Simulation summary

Formula, System, Theory, Remark, Lower limit of the transition-state imaginary vibrational frequency [cm⁻¹]
α-cristobalite SiO2(101) at a hydroxyl coverage of 4.9 nm⁻² (one OH per silanol Si), "reaction O-Si(SiCl3)Cl2* + OH → O-Si(SiCl3)Cl(OH)* + Cl (ligand's substitution by a radical; following O-H* + Si2Cl6 → O-Si(SiCl3)Cl2* + HCl; the grafted Si is bonded to one O of the surface; SiCl3 = trichlorosilyl), cell area 1.63 nm²", r2SCAN+rVV10, so low a frequency is only rough, 66